DFT results

According to MACE-MPA-0 (machine-learned potential), Ca3SO6 (R-3, no. 148) (lattice fixed to that of Ca3SeO6) has a bulk modulus K of 74 GPa.

According to HISS, Ni7Ge (P-6m2, no. 187) has a magnetic moment per atom of 0.66 Bohr magnetons per atom.